Computed values

crystal, system, theory, remark, result
In-Ga-O in the amorphous phase (In:Ga at. ratio 1:5), "O atom (bonded to 1 In and 3 Ga; to 1 In and 2 Ga without the defect; 3.67 Å from the defect) at interstitial H (charge -1; as a hydroxyl; nearest metals Ga at 2.6 Å, In at 2.7 Å, Ga at 2.8 Å, Ga at 3.1 Å and Ga at 3.2 Å)", LAK on r2SCAN geometries, "such values missed their lab check; a learned potential made the glass; metals trap two of the electrons, and in HSE06 such forms are almost never as stable as charge +1; includes a lasting rearrangement of the glass", quadrupole coupling C_Q of ¹⁷O -1.98 MHz
amorphous 10:1:1 indium-gallium-zinc oxide, "O atom (bonded to 3 In; 3.49 Å from the defect) at an O vacancy (charge +2; the missing O was bonded to 4 In; nearest metals In at 2.2 Å, In at 2.4 Å, In at 2.7 Å, In at 2.8 Å and In at 3.5 Å)", LAK on r2SCAN geometries, such values missed their lab check; a learned potential made the glass, quadrupole coupling C_Q of ¹⁷O 4.97 MHz
amorphous In-Zn oxide (In:Zn = 1:1), "O atom (bonded to 1 In and 3 Zn; 3.04 Å from the defect) at an O vacancy (charge +2; the missing O was bonded to 2 In and 2 Zn; nearest metals Zn at 2.1 Å, Zn at 2.2 Å, In at 2.3 Å, In at 2.8 Å and In at 3.3 Å)", r2SCAN, such values missed their lab check; a learned potential made the glass, quadrupole coupling C_Q of ¹⁷O -2.73 MHz; field-gradient asymmetry η 0.72
amorphous 1:2:1 indium-gallium-zinc oxide, "O atom (bonded to 2 In and 2 Zn at 1.96 to 2.10 Å), quenched sample no. 6, free of defects", r2SCAN with semicore states, such values missed their lab check; a learned potential made the glass, quadrupole coupling C_Q of ¹⁷O -2.13 MHz
Ga-Zn-O in the amorphous phase (Ga:Zn at. ratio 5:1), "O atom (bonded to 3 Ga; 2.49 Å from the defect) at interstitial H (charge -1; as a hydroxyl; nearest metals Zn at 2.5 Å, Ga at 2.5 Å, Ga at 2.5 Å, Ga at 2.6 Å and Ga at 2.8 Å)", LAK on r2SCAN geometries, such values missed their lab check; a learned potential made the glass; metals trap two of the electrons; includes a lasting rearrangement of the glass, quadrupole coupling C_Q of ¹⁷O 3.60 MHz
amorphous 5:1:3 indium-gallium-zinc oxide, "O atom (bonded to 4 In; 3.31 Å from the defect) at interstitial H (charge +1; as a hydroxyl; nearest metals In at 2.5 Å, In at 2.6 Å, Zn at 2.6 Å, In at 2.7 Å and Zn at 2.7 Å)", HSE06 on r2SCAN geometries, such values missed their lab check; a learned potential made the glass, quadrupole coupling C_Q of ¹⁷O -1.68 MHz
Ga-Zn-O in the amorphous phase (Ga:Zn at. ratio 2:1), "O atom (bonded to 2 Ga and 1 Zn; 3.20 Å from the defect) (the higher in coupling of 2 such) at an O vacancy (charge +2; the missing O was bonded to 3 Ga; nearest metals Ga at 1.9 Å, Ga at 1.9 Å, Ga at 2.1 Å, Ga at 3.2 Å and Zn at 3.5 Å)", r2SCAN, such values missed their lab check; a learned potential made the glass; includes a lasting rearrangement of the glass, quadrupole coupling C_Q of ¹⁷O 5.36 MHz; field-gradient asymmetry η 0.53
Ga-Zn-O in the amorphous phase (Ga:Zn at. ratio 1:5), "O atom (bonded to 1 Ga and 3 Zn; 3.57 Å from the defect) at interstitial H (charge +1; as a hydroxyl; nearest metals Zn at 2.6 Å, Zn at 2.6 Å, Zn at 2.7 Å, Zn at 3.1 Å and Ga at 3.4 Å)", r2SCAN, such values missed their lab check; a learned potential made the glass; includes a lasting rearrangement of the glass, quadrupole coupling C_Q of ¹⁷O 2.35 MHz; field-gradient asymmetry η 0.31
amorphous 1:3:6 indium-gallium-zinc oxide, "O atom (bonded to 1 In, 1 Ga and 2 Zn; to 1 Ga and 2 Zn without the defect; 3.29 Å from the defect) at interstitial H (charge +1; as a hydroxyl; nearest metals Ga at 2.2 Å, Zn at 2.3 Å, Zn at 2.3 Å, Zn at 2.7 Å and Zn at 2.8 Å)", r2SCAN, such values missed their lab check; a learned potential made the glass; includes a lasting rearrangement of the glass, quadrupole coupling C_Q of ¹⁷O -2.13 MHz; field-gradient asymmetry η 0.79
amorphous In-Ga-Zn oxide (In:Ga:Zn = 3:2:1), "O atom (bonded to 1 In and 2 Ga; 2.64 Å from the defect) at interstitial H (charge -1; as H on metal; nearest metals In at 1.8 Å, In at 1.9 Å, Ga at 2.9 Å, Ga at 3.0 Å and Ga at 3.1 Å)", r2SCAN, such values missed their lab check; a learned potential made the glass; usually not the lowest form at this charge; includes a lasting rearrangement of the glass, quadrupole coupling C_Q of ¹⁷O 6.11 MHz; field-gradient asymmetry η 0.82
In-Ga-O in the amorphous phase (In:Ga at. ratio 2:1), "O atom (of a hydroxyl; neighbours Ga at 2.00 Å (which has 5 O), In at 2.30 Å (6 O), In at 2.50 Å (5 O); H at 0.970 Å; 0.97 Å from the defect) at interstitial H (charge -1; as a hydroxyl; nearest metals Ga at 2.4 Å, In at 2.7 Å, In at 2.8 Å, Ga at 2.8 Å and In at 3.0 Å)", LAK on r2SCAN geometries, "such values missed their lab check; a learned potential made the glass; it may ionize in a larger cell; metals trap two of the electrons, and in HSE06 such forms are almost never as stable as charge +1", quadrupole coupling C_Q of ¹⁷O -7.19 MHz; field-gradient asymmetry η 0.27
Ga-Zn-O in the amorphous phase (Ga:Zn at. ratio 1:1), "O atom (bonded to 2 Ga and 1 Zn; 3.75 Å from the defect) at an O vacancy holding one H (charge -1; as H on metal; the missing O was bonded to 2 Ga and 1 Zn; nearest metals Ga at 1.4 Å, Ga at 2.0 Å, Zn at 2.0 Å, Ga at 3.3 Å and Ga at 3.5 Å)", LAK on r2SCAN geometries, such values missed their lab check; a learned potential made the glass; metals trap two of the electrons; includes a lasting rearrangement of the glass, quadrupole coupling C_Q of ¹⁷O 5.04 MHz